amorphous Si3N4 with 4.3 NH2 and 4.3 NH per nm², etch step (*N)2SiF2 + HF(g) + HF(g) → (*N)SiF3 + *NH + HF(g) (HF breaking the Si-N back bond, with a second HF as the proton's relay; once the site has reacted with 1 HF), at the Si that starts bonded to F at 1.59, F at 1.60, N at 1.71 and N at 1.73 Å, whose 1.71 Å bond breaks, 1.16 nm² cell by rev-vdW-DF2//r2SCAN+rVV10 (remark: not checked against measurements; a proton is already shared or passed in the adsorbed state; one patch of a glass that a learned potential made; one site of one small amorphous model; the surface is metastable, as it has a lower form) -> combined adsorption energy E_ads of both molecules in the pre-reaction complex (negative if favourable) -1.55 eV